r2SCAN+D3(BJ) gives Pt5Se8Te2 (P-1) a D(E) averaged from about 0.4 eV below to about 0.4 eV above E_F of 0.263 states/eV per atom.
HSE06 gives S replacing P (site 5 of 5) in In5GaP5As (Cm) (1 out of 15) a calculated largest energy gap near the Fermi level of 1.191 eV and a calculated occupied-unoccupied gap of 0.000 eV.
HSE06 gives SnGeS2Se2 (P21/m) a calculated largest energy gap near the Fermi level of 1.140 eV and a calculated occupied-unoccupied gap of 1.140 eV.
PBEsol gives Rh replacing Co in γ′-TiCo3 (1 out of 24) a D(E) averaged from about 0.4 eV below to about 0.4 eV above E_F of 1.339 states/eV per atom, a spin polarization near E_F of -13.61 %, a total spin moment m_s of the cell of 5.365 μ_B and a largest local magnetic moment (spin contribution) of 0.366 μ_B.
r2SCAN predicts that lithium copper silver oxide (LiCu2AgO4) (Pmm2) has an average bond length from Li to its 4 closest atoms of 1.974 Å.
TM predicts that Ru substituting for Co in Mn2CoAl (F-43m) (1 in 8) (remark: doubtful: it includes the strain energy of another functional's geometry) has a ΔE_sub of -0.15 eV.
MS0 predicts that the (010) surface of Cu2HgSiS3Se (Cm) (7.8 Å film) (remark: doubtful: it includes the strain energy of another functional's geometry) has a surface energy γ of 0.37 J m⁻².
HSE06 predicts that the U-Ir-In compound U2Ir2In (P4/mbm) has a D(E) averaged from about 0.4 eV below to about 0.4 eV above E_F of 0.630 states/eV per atom, a spin polarization near E_F of 23.61 % and a largest local magnetic moment (spin contribution) of 1.859 μ_B.
r2SCAN+rVV10 gives a neutral Pt vacancy defect in Mg-Pt-Al compound MgPtAl (Pnma) (supercell size: 24 atoms, reference: pure elements) (remark: doubtful: it includes the strain energy of another functional's geometry) a formation enthalpy of 3.20 eV.
PBEsol gives the (100) surface of Cu2InGaSe2Te2 (C2) (slab thickness = 5.9 Å) an electron affinity χ of 3.92 eV.
HSE06 gives V substituting for Sn in Sr2SnO4 (P42/ncm) (1 in 4) a calculated occupied-unoccupied gap of 3.059 eV, a total spin moment m_s of the cell of 1 μ_B and a largest local magnetic moment (spin contribution) of 0.848 μ_B.
PBEsol gives a neutral Mg vacancy defect in Ca-Mg-Sn compound Ca4MgSn3 (C2/c) (supercell size: 32 atoms, reference: pure elements) a formation enthalpy of 1.84 eV.
PBEsol predicts that Br substituting for Cl (6-fold site) in Li6FeCl8 (Fm-3m) (12.5% Br) has a spin polarization near E_F of -100 %, a total spin moment m_s of the cell of 4 μ_B and a largest local magnetic moment (spin contribution) of 3.479 μ_B.
TM gives a neutral Si vacancy defect (site 2 of 6) in Si5C (P-4m2) (48-site supercell, μ_C at the C-rich limit) (remark: doubtful: it includes the strain energy of another functional's geometry) a formation enthalpy of 2.36 eV.
rVV10 predicts that a neutral S vacancy defect (site 3 of 5) in hafnium titanium sulfide (Hf4TiS10) (P-3m1) (supercell size: 45 atoms, reference: pure elements) has a formation enthalpy of 4.07 eV.
r2SCAN gives the (110) surface of Nb-Cu compound Nb3Cu2 (I4/mmm) (slab thickness = 4.6 Å) a work function Φ of 4.47 eV.
PBEsol+SOC predicts that Ta4Ti3VFe4 (P2/m) has a D(E) averaged from about 0.4 eV below to about 0.4 eV above E_F of 1.048 states/eV per atom, a largest local magnetic moment (spin contribution) of 1.078 μ_B and a max. abs. orbital moment on a single atom of 0.044 μ_B.
r2SCANh predicts that Te replacing S (next to 4 Zn) in CdZn3S3Se (Amm2) (1 out of 12) has a calculated largest energy gap near the Fermi level of 2.297 eV and a calculated occupied-unoccupied gap of 2.297 eV.
HSE06 predicts that the (10-10) surface of Pd-Ni compound PdNi5 (P-3m1) (slab thickness = 11.0 Å) has a D(E) averaged from about 0.2 eV below to about 0.2 eV above E_F of 0.259 states/eV per atom, a spin polarization near E_F of -15.69 % and a largest local magnetic moment (spin contribution) of 1.241 μ_B.
HSEsol gives Bi replacing W in tungsten oxide (WO3) (P-421m) (25% Bi substitution) (remark: doubtful) a total spin moment m_s of the cell of 0.000 μ_B and a largest local magnetic moment (spin contribution) of 0.082 μ_B.
r2SCAN+D3(BJ) gives HfSSe (Cm) a ΔE_f of -1.72 eV per atom.
mTASK gives In replacing Zn in magnesium zinc oxide (Mg2ZnO3) (P42/mmc) (1 out of 4) a largest local magnetic moment (spin contribution) of 0.178 μ_B.
optB88-vdW predicts that HfAsP (P4/nmm) has a D(E) averaged from about 0.4 eV below to about 0.4 eV above E_F of 0.317 states/eV per atom.
r2SCAN+SOC predicts that neutral antisite Rh on the Hf sublattice in Hf-Rh-Al compound Hf2RhAl3 (R-3m) (supercell size: 24 atoms, reference: pure elements) has a formation enthalpy of -0.14 eV.